[GGA-PBEsol] tetragonal Co2Ti2Dy in I4/mmm, no. 139, +1.5% uniaxial strain along [100]: a = 4.112 Å, c lattice constant = 9.672 Å, crystallographic density Dx = 7.639 g/cm^3, mean NN distance = 2.489 Å, shortest Co–neighbor distance in the first coordination shell = 2.245 Å, largest Co–ligand distance in the first coordination shell = 2.430 Å
[r²SCAN] trigonal ordered Ge0.25Si0.75 in P3m1, no. 156: a = 3.865 Å, c lattice constant = 6.392 Å, crystallographic density Dx = 3.150 g/cm^3, mean NN distance = 2.369 Å, shortest Ge–neighbor distance in the first coordination shell = 2.382 Å, largest Ge–ligand distance in the first coordination shell = 2.414 Å